formula & symmetry & case & theory & ¹⁴N NQCC [MHz] & atomic spin population (Voronoi partitioning) [electrons] \\
\hline
wurtzite AlN & P63mc & Y on Al's site next to a vacancy of Al, charge -2, spin 1/2, about Cs symmetry, nucleus: N with 4 Al at 1.88 to 1.91 Å, 2.88 Å from the atom with the most spin, mean of 2 alike & r2SCAN on HSE06 geometries & -0.07 & 0.031 \\
wurtzite gallium nitride & - & nearest-neighbor Mg$_{Ga}$–F$_{i}$ pair, charge -1, spin 1/2, about Cs symmetry, nucleus: N with 4 Ga at 1.94 to 1.96 Å, 2.77 Å from the atom with the most spin & r2SCAN on HSE06 geometries & 0.19 & 0.080 \\
boron nitride & No. 216 & nearest-neighbor Si$_{B}$–v$_{B}$ pair, charge +1, spin 3/2, about Cs symmetry, nucleus: N with 3 B at 1.52 to 1.53 Å, 2.85 Å from the atom with the most spin, mean of 2 alike & r2SCAN on HSE06 geometries & 2.62 & 0.664 \\